With DD-PBE0 on HSE06 geometries, we obtain for Al at the Hf position next to La at the Zr position in ordered Hf0.5Zr0.5O2 (No. 7) (polar orthorhombic phase, Hf and Zr in alternate (001) planes, charge -1, spin 1/2, about C1 symmetry, nucleus: O with 2 Zr at 2.05 to 2.16 Å and 1 Hf at 2.12 Å, 4.57 Å from the atom with the most spin) (remark: this charge is never the stable one) an a_iso(¹⁷O) of -2.23 MHz, a uniaxial hyperfine constant b of the oxygen-17 nucleus (A∥ = a + 2b) of -2.94 MHz, an electric quadrupole interaction constant eQV_zz/h of O-17 of 1.64 MHz and a spin-up minus spin-down electron count in the atom's Voronoi cell of 0.015 electrons.

Calculations on CH3N(C)CHCHO* → CH3N(C)CHCO* + H* on Co(0001) with rev-vdW-DF2 yield a d_TS(C-H), breaking bond of 1.60 angstrom, a ν_imag of the transition state (magnitude, slab frozen) of 765 cm-1, a net Bader charge of the adsorbate at the transition state of -1.15 e and a ZPVE correction to the forward barrier height of -0.20 eV.

Calculations on the reaction Al(CH3)3Cl* → Al(CH3)2Cl* + CH3* on Mo(321) with harmonic transition-state theory on RPBE//rev-vdW-DF2 (remark: no saddle, as the path falls straight to the products; further bonds break past the saddle) yield a log10 of the forward rate constant in s⁻¹ at 200 °C of 11.2, a log10 of the forward rate constant in s⁻¹ at 300 °C of 11.3, a log10 of the forward rate constant in s⁻¹ at 400 °C of 11.4 and a lg(k_rev/s⁻¹) at 300 °C, site-normalised, unit coverages of -0.9.

Calculations on the transition state of the gas-phase protolysis Ru(C2H5)Cp(CO)2 + CH3SH → Ru(CH3S)Cp(CO)2 + C2H6 (singlet path) with ωB97X-D3(BJ) yield a Ru···C separation in the bond undergoing cleavage of 2.37 angstrom, a bond order (Mayer) of the Ru–C bond undergoing cleavage of 0.53, a H···S separation in the bond undergoing cleavage of 1.95 angstrom, a bond order (Mayer) of the H–S bond undergoing cleavage of 0.42, a Ru···S separation in the nascent bond of 3.51 angstrom and a MBO of the forming Ru–S bond of 0.07.

Calculations on the reaction Co(acac)2(g) → Co(s) + 9/2 C(s) + 2 CO2(g) + 7/2 CH4(g) (acac: acetylacetonate) with rev-vdW-DF2 (remark: this method missed its lab check, putting depositions too far uphill) yield a ΔE_elec of reaction of -2.98 eV, a Gibbs free energy of reaction at 200 °C and 1 bar partial pressure of each gas of -6.06 eV, a Gibbs free energy of reaction at 300 °C and 1 bar partial pressure of each gas of -6.64 eV and a Gibbs free energy of reaction at 400 °C and 1 bar partial pressure of each gas of -7.20 eV.

Calculations on polar orthorhombic ZrO2 (space group 29) with cation-site Lu at 6.25% and compensating O vacancies on 1.56% of the O sublattice (Zr30Lu2O63 SQS (one configuration), (111) film strained biaxially by +2%, collective polarization reversal, o-t-o path) with r²SCAN+rVV10 (remark: the tetragonal structure is distorted) yield a volume per cation at the transition state of 34.69 Å³ and a theoretical band-gap energy (at the transition state) of 4.10 eV.

With TASK on r²SCAN geometries, we obtain for Ge_B-doped cubic BN (F-43m) at 6.25% B-site occupancy (5.3×10^21 cm^-3) (regularly spaced neutral dopants, constrained to the pristine r2SCAN cell, no SO coupling) (remark: the same calculation in HSE06 missed its lab check) an optical mass for the same number of electrons added to the frozen bands of the undoped host of 0.456 mₑ and an unscreened plasma energy E_p for an equal density of conduction electrons in the frozen band structure of the undoped crystal of 4.01 eV.

With PBE0-D3(BJ)//ωB97X-D3(BJ), we obtain for the gas-phase dissociative ionization e⁻ + TiCl3(SMe) → TiCl3 + SMe⁺ (rearranged) + 2 e⁻ (remark: not checked against measurements) a thermodynamic energy threshold E_thr at 0 K of 10.62 eV.